Simulation summary

We ran r²SCAN on r²SCAN+rVV10 geometries on a C atom (in C13H17Hf; bonded to H, 2 C and Hf; one of 8 alike) of the adsorbed product of the step O-H* + Hf(MeCp)2Me(OMe) → O-Hf(MeCp)2Me* + MeOH on α-cristobalite SiO2(101) surface with 4.9 single silanol groups per nm² (coverage 0.61 per nm²) (remark: the product may have lower forms) and found that its Bader charge of C (ground state) is -0.27 e, its Bader charge of C (with the core hole, counting its charge) is -1.28 e, its adsorbate's gain of Bader electrons with the core hole (which overstates the charge transfer) is 0.08 and its range of the initial-state C 1s shifts over the like atoms (highest less lowest) is 0.27 eV.